First-principles data

- CrCu7 in No. 225, neutral copper antisite on the chromium site, supercell of 32 atoms: optPBE-vdW density of states within about 0.4 eV of the Fermi level 0.368 states/eV per atom, spin polarisation near the Fermi level -4.98 %, net spin moment of the cell 11.94 μB, largest spin moment on one atom 3.354 μB
- L12 Cu3Pt, molybdenum on the copper site, 1 of 24 replaced: DFT (PBEsol) density of states within about 0.4 eV of the Fermi level 0.406 states/eV per atom
- AlPt6Sc in No. 123: rev-vdW-DF2 density of states within about 0.4 eV of the Fermi level 0.560 states/eV per atom
- CoIn5La in No. 123, neutral indium antisite on the cobalt site, supercell of 28 atoms: OFR2 density of states within about 0.4 eV of the Fermi level 0.481 states/eV per atom
- MoNb6Sn in No. 200, neutral niobium vacancy, supercell of 32 atoms: BEEF-vdW density of states within about 0.4 eV of the Fermi level 0.885 states/eV per atom
- O5RuW in No. 51, neutral oxygen vacancy (next to 2 Ru), supercell of 28 atoms: DFT (r2SCAN) density of states within about 0.4 eV of the Fermi level 0.347 states/eV per atom
- BCo in No. 62: optPBE-vdW density of states within about 0.4 eV of the Fermi level 0.463 states/eV per atom
- ScHfZn2 in P4/mmm, neutral Zn-on-Hf antisite, 32-atom cell: r2SCAN+SOC density of states within about 0.4 eV of the Fermi level 0.653 states/eV per atom
- Y9In3O2 in P-3m1, Pb substituting for In (site 1 of 2), 1 in 6: DFT (PBEsol) density of states within about 0.4 eV of the Fermi level 0.792 states/eV per atom
- Nb6CoRh in Pm-3: LAK density of states within about 0.4 eV of the Fermi level 0.832 states/eV per atom
- AgPd3 in No. 65, zinc on the palladium site (next to 4 Ag and 8 Pd), 1 of 27 replaced: DFT (LDA) density of states within about 0.4 eV of the Fermi level 1.039 states/eV per atom
- NbS8V2W in No. 156, neutral sulfur vacancy (site 6 of 8), supercell of 36 atoms: r2SCAN+D3(BJ) density of states within about 0.4 eV of the Fermi level 0.309 states/eV per atom, spin polarisation near the Fermi level -18.51 %, net spin moment of the cell 6.753 μB, largest spin moment on one atom 0.976 μB
- C4Ge2Si5Sn in No. 25: DFT (r2SCAN) density of states within about 0.4 eV of the Fermi level 0.106 states/eV per atom
- InSnBi in P3m1, neutral Bi vacancy, 27-atom cell: DFT (PBEsol) density of states within about 0.4 eV of the Fermi level 0.544 states/eV per atom
- Y2RuCoSi2 in P-4m2: MVS density of states within about 0.4 eV of the Fermi level 0.555 states/eV per atom
- BiNbTi6 in No. 38, antimony on the bismuth site, 1 of 4 replaced: hybrid DFT (HSE06) density of states within about 0.4 eV of the Fermi level 0.745 states/eV per atom
- AgGaAl5 in P4/mmm, Cd substituting for Ga, 1 in 4: DFT (r2SCAN) density of states within about 0.4 eV of the Fermi level 0.379 states/eV per atom
- Ti2AlSn in P4/mmm, neutral Xe interstitial, 32-atom cell: DFT (r2SCAN) density of states within about 0.4 eV of the Fermi level 0.692 states/eV per atom
- In2PdSc in No. 12, lead on the indium site (12-fold site), 1 of 16 replaced: DFT (r2SCAN) density of states within about 0.4 eV of the Fermi level 0.534 states/eV per atom
- B5Ga2N6P in No. 160: DFT (PBEsol) density of states within about 0.4 eV of the Fermi level 0.049 states/eV per atom
- τ4-Al3FeSi2 in No. 60, germanium on the silicon site, 1 of 8 replaced: DFT (PBEsol) density of states within about 0.4 eV of the Fermi level 0.264 states/eV per atom
- Ni2P2Sc in No. 139: vdW-DF2 density of states within about 0.4 eV of the Fermi level 0.355 states/eV per atom
- Ag2AlSc4Zn in No. 166, neutral silver antisite on the zinc site, supercell of 32 atoms: DFT (r2SCAN) density of states within about 0.4 eV of the Fermi level 0.796 states/eV per atom
- CaMg8Rh4 in No. 12, neutral magnesium vacancy (next to 6 Mg and 4 Rh), supercell of 26 atoms: hybrid DFT (HSE06) density of states within about 0.4 eV of the Fermi level 0.363 states/eV per atom
- Co3Ti5 in No. 123: OFR2 density of states within about 0.4 eV of the Fermi level 0.805 states/eV per atom, spin polarisation near the Fermi level 15.11 %, largest spin moment on one atom 0.830 μB
- NbTe3, two-dimensional crystal: MS-B86bl density of states within about 0.4 eV of the Fermi level 0.446 states/eV per atom
- AlTa6W5 in No. 12, neutral tantalum vacancy (next to 2 Al, 6 Ta and 6 W), supercell of 24 atoms: hybrid DFT (HSE06) density of states within about 0.4 eV of the Fermi level 0.595 states/eV per atom
- Pt4S4Se3Te in No. 6, bismuth on the sulfur site (site 3 of 4), 1 of 8 replaced: r2SCAN+D3(BJ) density of states within about 0.4 eV of the Fermi level 0.245 states/eV per atom
- CoO2Pd delafossite, boron on the cobalt site, 1 of 7 replaced: PBEsol+U density of states within about 0.4 eV of the Fermi level 0.219 states/eV per atom
- EuFe4P12 in Im-3, Mn substituting for Fe, 1 in 8: DFT (r2SCAN) density of states within about 0.4 eV of the Fermi level 0.335 states/eV per atom, spin polarisation near the Fermi level 22.56 %, net spin moment of the cell 15.21 μB, largest spin moment on one atom 6.309 μB
- C2Hf2OSZr2 in No. 10: SCAN density of states within about 0.4 eV of the Fermi level 0.261 states/eV per atom
- MoCuAl4 in P4/mmm, Cr substituting for Mo, 1 in 4: HSE03 density of states within about 0.4 eV of the Fermi level 0.406 states/eV per atom, spin polarisation near the Fermi level 5.18 %, largest spin moment on one atom 3.866 μB